Simulation summary

When an In atom (with a share of the trapped electrons; neighbours O at 2.10, 2.16 and 2.25 Å; nearest metal In at 2.81 Å; 2.71 Å from the defect) at interstitial H (charge -1; as a hydroxyl; nearest metals Zn at 2.4 Å, Zn at 2.5 Å, In at 2.7 Å, In at 2.8 Å and Ga at 3.2 Å) in a-InGaZnO4 cooled at a rate of 270 × 10¹² K/s is calculated with LAK ΔSCF on r2SCAN geometries (remark: not checked against measurements; a learned potential made the glass; metals trap two of the electrons, and in HSE06 such forms are almost never as stable as charge +1; without the cell's charged background, about 0.2 eV higher per unit of positive charge), the In 3d BE shift vs. mean In BE of the defect-free film is -0.58 eV.